At the PBEsol level, HgZn3Cd2S3Se3 (#8) shows a lowest photon energy hν with α ≥ 10 μm⁻¹ of 2.330 eV, a reflectance R at λ = 589 nm of 25.44 %, a n at 589 nm of 2.993, an imaginary part of the refractive index at 589 nm of 0.336, a n at 193 nm of 1.937 and an imaginary part of the refractive index at 193 nm of 1.842. According to r2SCAN, a barium-for-strontium substitution in SnSrO3 (#74) (12.5% Ba-doped) has a lowest photon energy hν with α ≥ 10 μm⁻¹ of 4.045 eV, a reflectance R at λ = 589 nm of 11.71 %, a n at 589 nm of 2.040, an imaginary part of the refractive index at 589 nm of 0.000, a n at 193 nm of 2.331 and an imaginary part of the refractive index at 193 nm of 0.296. At the r2SCAN level, AlInCu2S4 (#42) shows a lowest photon energy hν with α ≥ 10 μm⁻¹ of 2.750 eV, a reflectance R at λ = 589 nm of 23.50 %, a n at 589 nm of 2.849, an imaginary part of the refractive index at 589 nm of 0.286, a n at 193 nm of 2.185 and an imaginary part of the refractive index at 193 nm of 1.458. According to SCAN, VAgLi2S3Se (#8) has a lowest photon energy hν with α ≥ 10 μm⁻¹ of 2.018 eV, a reflectance R at λ = 589 nm of 22.98 %, a n at 589 nm of 2.687, an imaginary part of the refractive index at 589 nm of 0.601, a n at 193 nm of 1.694 and an imaginary part of the refractive index at 193 nm of 0.521. At the PBE0 level, WZ AlAs shows a lowest photon energy hν with α ≥ 10 μm⁻¹ of 4.195 eV, a reflectance R at λ = 589 nm of 23.39 %, a n at 589 nm of 2.873, an imaginary part of the refractive index at 589 nm of 0.000, a n at 193 nm of 2.430 and an imaginary part of the refractive index at 193 nm of 3.262. When AlAs (F-43m) is measured, the refractive index is 3.18 (near band-gap wavelength). At the HSE12 level, VS2H (R3m) shows a lowest photon energy hν with α ≥ 10 μm⁻¹ of 3.016 eV, a reflectance R at λ = 589 nm of 33.78 %, a n at 589 nm of 3.775, an imaginary part of the refractive index at 589 nm of 0.000, a n at 193 nm of 2.053 and an imaginary part of the refractive index at 193 nm of 2.345. According to PBEsol, chalcopyrite CuGaTe2 (I-42d) has a lowest photon energy hν with α ≥ 10 μm⁻¹ of 1.283 eV, a reflectance R at λ = 589 nm of 35.95 %, a n at 589 nm of 3.392, an imaginary part of the refractive index at 589 nm of 1.377, a n at 193 nm of 1.376 and an imaginary part of the refractive index at 193 nm of 2.203. Measurements on CuGaTe2 (I-42d) find a refractive index of 2.83 (at 2480 nm). According to PBEsol, CsNa2AgO2 (Fmmm) (remark: doubtful: it relaxed to a cell whose proportions differ from the given one's by over 8%) has a lowest photon energy hν with α ≥ 10 μm⁻¹ of 2.920 eV, a reflectance R at λ = 589 nm of 16.37 %, a n at 589 nm of 2.359, an imaginary part of the refractive index at 589 nm of 0.001, a n at 193 nm of 0.942 and an imaginary part of the refractive index at 193 nm of 1.006. At the r2SCAN level, Au3Rb2CsAs2 (#12) shows a lowest photon energy hν with α ≥ 10 μm⁻¹ of 2.081 eV, a reflectance R at λ = 589 nm of 36.00 %, a n at 589 nm of 3.922, an imaginary part of the refractive index at 589 nm of 0.535, a n at 193 nm of 1.361 and an imaginary part of the refractive index at 193 nm of 1.135. According to PBEsol, Sr2TeSe5 (#35) has a lowest photon energy hν with α ≥ 10 μm⁻¹ of 1.553 eV, a reflectance R at λ = 589 nm of 48.24 %, a n at 589 nm of 5.086, an imaginary part of the refractive index at 589 nm of 1.506, a n at 193 nm of 1.546 and an imaginary part of the refractive index at 193 nm of 1.807. At the PBEsol level, GaAlSeSTe (#9) (remark: doubtful: two programs disagree under PBEsol) shows a lowest photon energy hν with α ≥ 10 μm⁻¹ of 2.589 eV. According to HSEsol, AlInGa2O6 (P31) has a lowest photon energy hν with α ≥ 10 μm⁻¹ of 5.129 eV, a reflectance R at λ = 589 nm of 6.793 %, a n at 589 nm of 1.705, an imaginary part of the refractive index at 589 nm of 0.000, a n at 193 nm of 1.895 and an imaginary part of the refractive index at 193 nm of 0.405. According to TASK, CdGeAsP (#24) has a lowest photon energy hν with α ≥ 10 μm⁻¹ of 2.181 eV, a reflectance R at λ = 589 nm of 35.33 %, a n at 589 nm of 3.901, an imaginary part of the refractive index at 589 nm of 0.334, a n at 193 nm of 1.746 and an imaginary part of the refractive index at 193 nm of 2.346. At the HSE06 level, AlB4P3Sb2 (#160) shows a lowest photon energy hν with α ≥ 10 μm⁻¹ of 3.220 eV, a reflectance R at λ = 589 nm of 28.70 %, a n at 589 nm of 3.307, an imaginary part of the refractive index at 589 nm of 0.004, a n at 193 nm of 2.241 and an imaginary part of the refractive index at 193 nm of 3.451. According to rev-vdW-DF2, orthorhombic HgO has a lowest photon energy hν with α ≥ 10 μm⁻¹ of 2.455 eV, a reflectance R at λ = 589 nm of 23.87 %, a n at 589 nm of 2.885, an imaginary part of the refractive index at 589 nm of 0.258, a n at 193 nm of 2.059 and an imaginary part of the refractive index at 193 nm of 1.195. Experiment gives it a refractive index of 2.37 (yellow). At the M06-HF level, CuNa5As2 (#12) shows a lowest photon energy hν with α ≥ 10 μm⁻¹ of 5.888 eV, a reflectance R at λ = 589 nm of 12.40 %, a n at 589 nm of 2.087, an imaginary part of the refractive index at 589 nm of 0.000, a n at 193 nm of 3.384 and an imaginary part of the refractive index at 193 nm of 1.021. At the HSE06 level, In4Al2P2SbAs3 (Pm) shows a lowest photon energy hν with α ≥ 10 μm⁻¹ of 2.317 eV, a reflectance R at λ = 589 nm of 33.03 %, a n at 589 nm of 3.680, an imaginary part of the refractive index at 589 nm of 0.279, a n at 193 nm of 1.374 and an imaginary part of the refractive index at 193 nm of 2.571. At the r²SCAN+D3(BJ) level, rock-salt CdO shows a lowest photon energy hν with α ≥ 10 μm⁻¹ of 2.309 eV, a reflectance R at λ = 589 nm of 19.89 %, a n at 589 nm of 2.542, an imaginary part of the refractive index at 589 nm of 0.385, a n at 193 nm of 1.970 and an imaginary part of the refractive index at 193 nm of 0.697. Experimentally, it has a refractive index of 2.49 (at 670.8 nm, 298 K). At the rev-vdW-DF2 level, SnSe (P21/m) shows a lowest photon energy hν with α ≥ 10 μm⁻¹ of 0.980 eV, a reflectance R at λ = 589 nm of 57.89 %, a n at 589 nm of 4.593, an imaginary part of the refractive index at 589 nm of 3.514, a n at 193 nm of 0.946 and an imaginary part of the refractive index at 193 nm of 1.662. In experiments on SnSe (Pnma), the refractive index is 3.8 (at 589 nm). According to PBEsol, CaHF (#216) has a lowest photon energy hν with α ≥ 10 μm⁻¹ of 4.940 eV, a reflectance R at λ = 589 nm of 7.833 %, a n at 589 nm of 1.777, an imaginary part of the refractive index at 589 nm of 0.000, a n at 193 nm of 2.123 and an imaginary part of the refractive index at 193 nm of 0.480. According to rev-vdW-DF2, Mo2Pb3CaO10 (#25) has a lowest photon energy hν with α ≥ 10 μm⁻¹ of 2.517 eV, a reflectance R at λ = 589 nm of 20.47 %, a n at 589 nm of 2.653, an imaginary part of the refractive index at 589 nm of 0.001, a n at 193 nm of 2.244 and an imaginary part of the refractive index at 193 nm of 1.422. According to r2SCAN, Fe2Si7GeAs3P5 (P1) has a lowest photon energy hν with α ≥ 10 μm⁻¹ of 2.021 eV, a reflectance R at λ = 589 nm of 45.41 %, a n at 589 nm of 5.048, an imaginary part of the refractive index at 589 nm of 0.643, a n at 193 nm of 1.574 and an imaginary part of the refractive index at 193 nm of 3.119. According to r²SCAN50, BeCdMg4S3Te3 (#8) has a lowest photon energy hν with α ≥ 10 μm⁻¹ of 6.256 eV, a reflectance R at λ = 589 nm of 11.73 %, a n at 589 nm of 2.042, an imaginary part of the refractive index at 589 nm of 0.000, a n at 193 nm of 2.880 and an imaginary part of the refractive index at 193 nm of 0.199. According to PBEsol, BeCd5S3Te3 (#8) has a lowest photon energy hν with α ≥ 10 μm⁻¹ of 2.484 eV, a reflectance R at λ = 589 nm of 26.99 %, a n at 589 nm of 3.138, an imaginary part of the refractive index at 589 nm of 0.265, a n at 193 nm of 1.677 and an imaginary part of the refractive index at 193 nm of 2.184. At the r2SCAN level, LuScInF7 (Immm) shows a lowest photon energy hν with α ≥ 10 μm⁻¹ of 4.798 eV, a reflectance R at λ = 589 nm of 6.799 %, a n at 589 nm of 1.705, an imaginary part of the refractive index at 589 nm of 0.000, a n at 193 nm of 1.026 and an imaginary part of the refractive index at 193 nm of 0.540. At the rev-vdW-DF2 level, WSSe (#58) shows a lowest photon energy hν with α ≥ 10 μm⁻¹ of 1.931 eV, a reflectance R at λ = 589 nm of 42.20 %, a n at 589 nm of 4.629, an imaginary part of the refractive index at 589 nm of 0.592, a n at 193 nm of 1.800 and an imaginary part of the refractive index at 193 nm of 2.359. At the PBEsol level, Sn2Al2AgLiSe8 (#44) shows a lowest photon energy hν with α ≥ 10 μm⁻¹ of 2.131 eV, a reflectance R at λ = 589 nm of 29.51 %, a n at 589 nm of 3.309, an imaginary part of the refractive index at 589 nm of 0.459, a n at 193 nm of 1.615 and an imaginary part of the refractive index at 193 nm of 2.140. According to r2SCAN, Ag3CuSr4Ba4Sb4 (#215) has a lowest photon energy hν with α ≥ 10 μm⁻¹ of 0.729 eV, a reflectance R at λ = 589 nm of 36.17 %, a n at 589 nm of 2.896, an imaginary part of the refractive index at 589 nm of 1.724, a n at 193 nm of 0.918 and an imaginary part of the refractive index at 193 nm of 1.392. At the DSH level, VAuAg2Te4 (#111) shows a lowest photon energy hν with α ≥ 10 μm⁻¹ of 2.513 eV, a reflectance R at λ = 589 nm of 28.86 %, a n at 589 nm of 3.322, an imaginary part of the refractive index at 589 nm of 0.005, a n at 193 nm of 2.030 and an imaginary part of the refractive index at 193 nm of 1.136. At the r2SCAN level, AgBS2 (#161) shows a lowest photon energy hν with α ≥ 10 μm⁻¹ of 2.759 eV, a reflectance R at λ = 589 nm of 20.28 %, a n at 589 nm of 2.639, an imaginary part of the refractive index at 589 nm of 0.001, a n at 193 nm of 2.212 and an imaginary part of the refractive index at 193 nm of 1.160. At the rev-vdW-DF2 level, SbAsSSe2 (#8) shows a lowest photon energy hν with α ≥ 10 μm⁻¹ of 1.108 eV, a reflectance R at λ = 589 nm of 59.51 %, a n at 589 nm of 5.562, an imaginary part of the refractive index at 589 nm of 3.449, a n at 193 nm of 0.927 and an imaginary part of the refractive index at 193 nm of 1.454. According to r2SCAN, Sb4SiSe7S (R3m) has a lowest photon energy hν with α ≥ 10 μm⁻¹ of 1.724 eV, a reflectance R at λ = 589 nm of 40.61 %, a n at 589 nm of 4.376, an imaginary part of the refractive index at 589 nm of 0.755, a n at 193 nm of 1.215 and an imaginary part of the refractive index at 193 nm of 1.791.